r2SCAN run on zincblende GeSi, Ca on the Ge site, ordered model, charge -2, Ca relaxed off the site (remark: rough, as an atom is too loosely held to be harmonic) finished: Ca–Si stretching force constant for the 3 nearest Si atoms among the neighbors of Ca and of its initial site = 4.6 eV/Å², radial force constant for the 4th shortest Ca–Si contact (counting Si atoms neighbouring Ca or its unrelaxed site) = 3.7 eV/Å²